## clean cobalt (0001) surface, reaction CoCp2 → Co(C5H5)* + C5H5* (CoCp2 = bis(cyclopentadienyl)cobalt) at a full inhibitor layer of acetic acid (bound by AcOH → C2H3O2* + ½ H2; 6.8 per nm²), 1.47 nm² cell, gas at 10 Pa
transition-state theory on rev-vdW-DF2//r2SCAN+rVV10 results
remark: not checked against measurements; a structure isn't fully relaxed; a surface atom is drawn up, over an unknown barrier; from a constrained structure, not a true saddle; its electronic state is in doubt; the final products' energy is unknown; with estimated vibrations
log10(net TOF / s⁻¹) at 150 °C, without competing reactions: -51.8
log10(net TOF / s⁻¹) at 250 °C, without competing reactions: -42.2
log10(net TOF / s⁻¹) at 350 °C, without competing reactions: -35.6

## amorphous Al₂O₃ with 7.2 OH/nm², reaction O-H* + MoO2(acac)2 → O-MoO2(acac)* + Hacac (MoO2(acac)2 = bis(acetylacetonato)dioxomolybdenum) at a full inhibitor layer of aniline (bound by aniline + OH* → C6H6N* + H2O; 4.5 per nm²), 1.11 nm² cell, gas at 10 Pa
transition-state theory on rev-vdW-DF2//r2SCAN+rVV10 results
remark: not checked against measurements; a surface atom is drawn up, over an unknown barrier; crowded by its periodic images; from a constrained structure, not a true saddle; one patch of a glass that a learned potential made; the final products' energy is unknown; the slab has a lower form; with estimated vibrations
log10(net TOF / s⁻¹) at 150 °C, without competing reactions: -61.8
log10(net TOF / s⁻¹) at 250 °C, without competing reactions: -50.9
log10(net TOF / s⁻¹) at 350 °C, without competing reactions: -43.4

## amorphous MoO3 with 4.1 OH per nm² (a model of molybdenum's native oxide), carrying the product of MoOCl4 → MoOCl3* + Cl*, reaction MoOCl3* + H2 → MoHCl3(OH)*, 1.46 nm² cell, gas at 10 Pa
transition-state theory on rev-vdW-DF2//r2SCAN+rVV10 results
remark: not checked against measurements; one patch of a glass that a learned potential made; the precursor's own reaction is doubtful; the product can fall back, so it assumes a further step that takes 1 s; with estimated vibrations
log10(net TOF / s⁻¹) at 150 °C, without competing reactions: -26.0
log10(net TOF / s⁻¹) at 250 °C, without competing reactions: -23.2
log10(net TOF / s⁻¹) at 350 °C, without competing reactions: -21.4
log10(net TOF / s⁻¹) at 450 °C, without competing reactions: -20.1

## Ru(0001) surface covered by disordered RuO₂ with 3.8 OH/nm² (Ru native-oxide model), reaction C4H12NSi* + H2 → C4H13NSi + H* at a full inhibitor layer of bis(dimethylamino)dimethylsilane (bound by SiMe2(NMe2)2 + H* → SiC4H12N* + C2H7N; 1.9 per nm²), 1.57 nm² cell, gas at 10 Pa
transition-state theory on r2SCAN+rVV10 results
remark: this method missed its lab check on layers' densities and losses; one patch of a glass that a learned potential made; the loss may only thin the layer; the reference surface relaxed to a lower form; with estimated vibrations
log10(net TOF / s⁻¹) at 150 °C, without competing reactions: -21.2
log10(net TOF / s⁻¹) at 250 °C, without competing reactions: -15.5
log10(net TOF / s⁻¹) at 350 °C, without competing reactions: -12.1
log10(net TOF / s⁻¹) at 450 °C, without competing reactions: -9.8